Within r2SCAN+rVV10, Cl5PrRb2 (Pnma, orthorhombic) (T = 300 K) is found to have a median heat-carrier MFP of 11 nm, a median heat-carrier speed of 1.6 km/s and a median phonon lifetime (heat-carrying modes) of 6.3 ps.

CaMgO2 (Pmmn, orthorhombic) (T = 300 K) was studied in r2SCAN, where its median heat-carrier MFP equals 9.6 nm, its median heat-carrier speed equals 4.7 km/s and its median phonon lifetime (heat-carrying modes) equals 2.4 ps.

Ba4Ir3O12Ta (R-3m, rhombohedral) (T = 600 K) was studied in r2SCAN, where its median heat-carrier MFP equals 9.6 nm, its median heat-carrier speed equals 2.3 km/s and its median phonon lifetime (heat-carrying modes) equals 4.0 ps.

BiBrCdSe2 (Pnma, orthorhombic) (T = 300 K) was studied in r2SCAN+rVV10, where its median heat-carrier MFP equals 13 nm, its median heat-carrier speed equals 1.3 km/s and its median phonon lifetime (heat-carrying modes) equals 9.5 ps.

Within r2SCAN+rVV10, Ba2GaS5Sc (Cmc2_1, orthorhombic) (T = 300 K) is found to have a median heat-carrier MFP of 32 nm, a median heat-carrier speed of 2.2 km/s and a median phonon lifetime (heat-carrying modes) of 13 ps.

BaMgSn (Pnma, orthorhombic) (T = 300 K) was studied in r2SCAN, where its median heat-carrier MFP equals 27 nm, its median heat-carrier speed equals 1.9 km/s and its median phonon lifetime (heat-carrying modes) equals 15 ps.

Within r2SCAN+U, Ca2O8V3 (C2/m, monoclinic) (T = 600 K) is found to have a median heat-carrier MFP of 14 nm, a median heat-carrier speed of 3.8 km/s and a median phonon lifetime (heat-carrying modes) of 2.9 ps.

Within r2SCAN, CuNbO3 (P2_1/c, monoclinic) (T = 300 K) is found to have a median heat-carrier MFP of 4.1 nm, a median heat-carrier speed of 2.7 km/s and a median phonon lifetime (heat-carrying modes) of 2.2 ps.

Within r2SCAN, SrTiSi2O7 (Cmcm) (at 600 K) is found to have a median heat-carrier MFP of 1.7 nm, a median heat-carrier speed of 3.1 km/s and a median phonon lifetime (heat-carrying modes) of 0.63 ps.

Within r2SCAN+rVV10, ScSe2Tl (R-3m, rhombohedral) (T = 300 K) is found to have a median heat-carrier MFP of 5.0 nm, a median heat-carrier speed of 2.0 km/s and a median phonon lifetime (heat-carrying modes) of 2.8 ps.

Within r2SCAN, scheelite-type IKO4 (T = 300 K) is found to have a median heat-carrier MFP of 9.8 nm, a median heat-carrier speed of 1.8 km/s and a median phonon lifetime (heat-carrying modes) of 4.6 ps.

La2CoGaO6 (R-3) (at 300 K) was studied in r2SCAN+U, where its median heat-carrier MFP equals 5.0 nm, its median heat-carrier speed equals 2.6 km/s and its median phonon lifetime (heat-carrying modes) equals 2.4 ps.

Ca3Te2S (P-3m1) (at 300 K) was studied in r2SCAN+rVV10, where its median heat-carrier MFP equals 32 nm, its median heat-carrier speed equals 2.1 km/s and its median phonon lifetime (heat-carrying modes) equals 15 ps.

Within r2SCAN+rVV10, CsFe2Se3 (Cmcm, orthorhombic) (T = 300 K) is found to have a median heat-carrier MFP of 9.1 nm, a median heat-carrier speed of 1.4 km/s and a median phonon lifetime (heat-carrying modes) of 6.7 ps.

double perovskite Ca2NiO6W (T = 300 K) was studied in r2SCAN+U, where its median heat-carrier MFP equals 33 nm, its median heat-carrier speed equals 3.2 km/s and its median phonon lifetime (heat-carrying modes) equals 9.1 ps.

BNi2 (I4/mcm, tetragonal) (T = 300 K) was studied in r2SCAN, where its median heat-carrier MFP equals 25 nm, its median heat-carrier speed equals 3.3 km/s and its median phonon lifetime (heat-carrying modes) equals 6.4 ps.

Within r2SCAN+U, Cr2F8Mn (I-42m, tetragonal) (T = 600 K) is found to have a median heat-carrier MFP of 3.8 nm, a median heat-carrier speed of 2.6 km/s and a median phonon lifetime (heat-carrying modes) of 1.4 ps.

Within r2SCAN+rVV10, CrP2Se6 (R3, rhombohedral) (T = 600 K) is found to have a median heat-carrier MFP of 21 nm, a median heat-carrier speed of 1.9 km/s and a median phonon lifetime (heat-carrying modes) of 9.0 ps.

ZnNiMnF6 (P-31c) (at 300 K) was studied in r2SCAN+U, where its median heat-carrier MFP equals 27 nm, its median heat-carrier speed equals 2.6 km/s and its median phonon lifetime (heat-carrying modes) equals 8.8 ps.

AgRuTeO6 (P-31c) (at 300 K) was studied in r2SCAN, where its median heat-carrier MFP equals 24 nm, its median heat-carrier speed equals 2.5 km/s and its median phonon lifetime (heat-carrying modes) equals 9.9 ps.

Within r2SCAN, Au3AsS3 (R3c) (at 300 K) is found to have a median heat-carrier MFP of 7.5 nm, a median heat-carrier speed of 0.86 km/s and a median phonon lifetime (heat-carrying modes) of 10 ps.

Within r2SCAN, BaGa12O19 (P6_3mc, hexagonal) (T = 300 K) is found to have a median heat-carrier MFP of 20 nm, a median heat-carrier speed of 3.2 km/s and a median phonon lifetime (heat-carrying modes) of 7.2 ps.

CuLaSe2 (P2_1/c, monoclinic) (T = 300 K) was studied in r2SCAN+rVV10, where its median heat-carrier MFP equals 4.8 nm, its median heat-carrier speed equals 1.7 km/s and its median phonon lifetime (heat-carrying modes) equals 2.5 ps.

Li2CeP2 (P-3m1) (at 600 K) was studied in r2SCAN, where its median heat-carrier MFP equals 27 nm, its median heat-carrier speed equals 2.9 km/s and its median phonon lifetime (heat-carrying modes) equals 8.3 ps.